First-principles data

1. CuYOSe (space group P4/nmm), V_O defect: HSE (remark: further charges may be stable) transition level ε(2+/1+) measured from the VBM 0.89 eV, transition level ε(2+/1+) measured down from the CBM 1.54 eV, transition level ε(1+/0) measured from the VBM 1.60 eV, donor ionization energy (1+/0) 0.83 eV
2. ordered Ga0.25Al0.75N (space group Cm), N_Ga defect: HSE transition level ε(2+/1+) measured from the VBM 1.15 eV, transition level ε(2+/1+) measured down from the CBM 3.74 eV, transition level ε(1+/0) measured from the VBM 2.17 eV, donor ionization energy (1+/0) 2.72 eV, acceptor ionization energy (0/1-) 2.67 eV, transition level ε(0/1-) measured down from the CBM 2.22 eV
3. brownmillerite In2Sr2O5 (space group Ima2), vanadium-on-In substitution, site 4b at 0.25 0.56 0.03: HSE (remark: further charges may be stable) transition level ε(2+/1+) measured from the VBM 1.23 eV, transition level ε(2+/1+) measured down from the CBM 1.08 eV
4. cubic yttrium oxide (space group Ia-3), Ge_Y-Ca_Y: PBE0 transition level ε(2+/1+) measured from the VBM 0.92 eV, transition level ε(1+/0) measured from the VBM 1.34 eV, transition level ε(0/2-) measured from the VBM 4.34 eV
5. Cu2CdGeTeS3 (space group Cm), In on Cd's site: r2SCAN with HSE06 band edges transition level ε(1+/0) measured from the VBM 1.19 eV, donor ionization energy (1+/0) 0.01 eV
6. Ruddlesden–Popper Sn2Ba3O7, Sb_Sn defect: r2SCAN with HSE06 band edges transition level ε(1+/0) measured from the VBM 3.52 eV, donor ionization energy (1+/0) 0.02 eV
7. chalcopyrite AgInSe2 (space group I-42d), Sn on In's site: r2SCAN+rVV10 with HSE06 band edges (remark: further charges may be stable) transition level ε(1+/0) measured from the VBM 0.92 eV, donor ionization energy (1+/0) 0.01 eV
8. Bi2TbO4Br (space group P4/mmm), Sn_Bi defect: r2SCAN with HSE06 band edges (remark: 4f levels left out) transition level ε(1+/0) measured from the VBM 1.18 eV, donor ionization energy (1+/0) 1.09 eV, acceptor ionization energy (0/1-) 1.61 eV, transition level ε(0/1-) measured down from the CBM 0.67 eV
9. MoNdO4Br (space group P-1), Nd_Mo defect, site 2i at 0.27 0.59 0.63: r2SCAN with HSE06 band edges (remark: further charges may be stable; 4f levels left out) transition level ε(1-/3-) measured from the VBM 1.45 eV, transition level ε(1-/3-) measured down from the CBM 1.62 eV
10. monazite-type strontium selenate, H_i defect: r2SCAN with HSE06 band edges transition level ε(1+/0) measured from the VBM 3.39 eV, donor ionization energy (1+/0) 2.57 eV, acceptor ionization energy (0/1-) 3.46 eV, transition level ε(0/1-) measured down from the CBM 2.50 eV
11. 4H-silicon carbide, Cl_C defect, site 2b at 1/3 2/3 0.44: HSE transition level ε(3+/2+) measured from the VBM 1.80 eV, transition level ε(3+/2+) measured down from the CBM 1.34 eV, acceptor ionization energy (0/1-) 2.80 eV, transition level ε(0/1-) measured down from the CBM 0.34 eV
12. antifluorite dicalcium germanide, Ge_i defect: DD-RSH-CAM (remark: further charges may be stable) transition level ε(2+/1+) measured from the VBM 0.67 eV, transition level ε(2+/1+) measured down from the CBM 0.43 eV
13. SnZnCu2Se3S (space group P1), F_Se defect, site 1a at 0.16 0.64 0.78: HSE transition level ε(1+/1-) measured from the VBM 0.66 eV, transition level ε(1+/1-) measured down from the CBM 0.25 eV
14. ScRhF6 (space group R-3), O on F's site: HSE transition level ε(1+/0) measured from the VBM 0.72 eV, donor ionization energy (1+/0) 3.60 eV, acceptor ionization energy (0/1-) 2.68 eV, transition level ε(0/1-) measured down from the CBM 1.64 eV
15. CH10AlFN2O6P2 (space group Cmcm), S on N's site: HSE transition level ε(1+/1-) measured from the VBM 4.16 eV, transition level ε(1+/1-) measured down from the CBM 3.18 eV
16. ordered Hf0.5Zr0.5O2 (space group Pc), V_O-Al_Hf, an ordered alloy: r²SCAN transition level ε(2+/1+) measured from the VBM 0.01 eV, transition level ε(1+/0) measured from the VBM 3.22 eV, acceptor ionization energy (0/1-) 3.55 eV, transition level ε(1-/3-) measured from the VBM 4.70 eV
17. calcium indium sulfide (space group Cccm), In_S defect, site 8l at 0.21 0.93 0: HSE (remark: further charges may be stable) transition level ε(3+/1+) measured from the VBM 1.19 eV, transition level ε(3+/1+) measured down from the CBM 1.92 eV, transition level ε(1+/0) measured from the VBM 2.23 eV, donor ionization energy (1+/0) 0.87 eV, acceptor ionization energy (0/1-) 2.51 eV, transition level ε(0/1-) measured down from the CBM 0.60 eV
18. tilasite (CaMgAsO4F), V_O defect, site 8f at 0.18 0.44 0.92: r2SCAN with HSE06 band edges (remark: further charges may be stable) transition level ε(2+/0) measured from the VBM 2.67 eV, transition level ε(2+/0) measured down from the CBM 3.65 eV
19. 2H-tungsten diselenide, W_Se defect: HSE transition level ε(2+/1+) measured from the VBM 0.07 eV, transition level ε(2+/1+) measured down from the CBM 1.45 eV, transition level ε(1+/0) measured from the VBM 0.67 eV, donor ionization energy (1+/0) 0.86 eV, acceptor ionization energy (0/1-) 1.10 eV, transition level ε(0/1-) measured down from the CBM 0.43 eV
20. A-type lanthanum oxide, Sr_La-N_O: r²SCAN (remark: the host may rearrange around N_O–Sr_La(+4); N_O–Sr_La(+4) may not be converged) transition level ε(4+/3+) measured from the VBM 0.72 eV
21. BiGaIr2S6 (space group P21/m), Mn on Ir's site, site 2e at 0.25 0.25 0.75: HSE acceptor ionization energy (0/1-) 0.23 eV, transition level ε(0/1-) measured down from the CBM 1.41 eV
22. rutile tin dioxide (space group P42/mnm), V_O-Ga_Sn: PBE0 (remark: at or just beyond a band edge in HSE06) transition level ε(1+/0) measured from the VBM 3.29 eV, donor ionization energy (1+/0) 0.26 eV
23. anti-bixbyite magnesium nitride, P_N defect, site 8a at 0 0 0: r2SCAN with HSE06 band edges transition level ε(2+/1+) measured from the VBM 0.29 eV, transition level ε(2+/1+) measured down from the CBM 2.47 eV, transition level ε(1+/0) measured from the VBM 0.71 eV, donor ionization energy (1+/0) 2.05 eV
24. HfSiO4 (space group I41/amd), Hf vacancy: PBE0 (remark: the host may rearrange around v_Hf(+2); the host may rearrange around v_Hf(+1)) transition level ε(2+/1+) measured from the VBM 1.10 eV
25. Cd4SeS3 (space group Pmn21), S vacancy, site 4b at 0.25 0.33 0.11: DD-RSH-CAM (remark: further charges may be stable) transition level ε(2+/0) measured from the VBM 1.58 eV, transition level ε(2+/0) measured down from the CBM 1.03 eV
26. Bi2BaO4 (space group C2/m), K_Ba defect: HSE (remark: further charges may be stable) acceptor ionization energy (0/1-) 0.54 eV, transition level ε(0/1-) measured down from the CBM 3.18 eV
27. α-quartz SiO2 (space group P3221), C on Si's site next to interstitial K: HSE transition level ε(2+/1+) measured from the VBM 0.65 eV, transition level ε(2+/1+) measured down from the CBM 7.14 eV, transition level ε(1+/0) measured from the VBM 5.38 eV, donor ionization energy (1+/0) 2.41 eV
28. 2H-CuScO2 (space group P63/mmc), F on O's site: HSE transition level ε(1+/1-) measured from the VBM 2.73 eV, transition level ε(1+/1-) measured down from the CBM 0.94 eV
29. Ag4Rb2S3 (space group C2/m), F_S defect, site 4i at 0.36 0 0.46: r2SCAN with HSE06 band edges (remark: further charges may be stable) transition level ε(1+/1-) measured from the VBM 0.83 eV, transition level ε(1+/1-) measured down from the CBM 0.11 eV
30. GaInCu2O4 (space group P-3m1), N_O defect, site 2d at 1/3 2/3 0.42: HSE (remark: further charges may be stable) acceptor ionization energy (0/1-) 0.55 eV, transition level ε(0/1-) measured down from the CBM 1.31 eV
31. AgBaTeF (space group P4/nmm), V_Ag defect: HSE acceptor ionization energy (0/1-) 0.07 eV, transition level ε(0/1-) measured down from the CBM 2.45 eV
32. stibnite antimony trisulfide, Sb_i defect: HSE transition level ε(3+/1+) measured from the VBM 0.95 eV, transition level ε(3+/1+) measured down from the CBM 0.88 eV, transition level ε(1+/1-) measured from the VBM 1.43 eV, transition level ε(1+/1-) measured down from the CBM 0.41 eV